DFT results

compound  symmetry  method  E(VB) − E(VB−1) in the spin channel of the valence-band maximum [eV]
tetragonal CoSb<sub>2</sub>O<sub>4</sub>  P4<sub>2</sub>/m, tetragonal  r2SCAN+U  0.00
RuNa₂Cl₆  P2₁/c, No. 14  DFT (r2SCAN)  0.00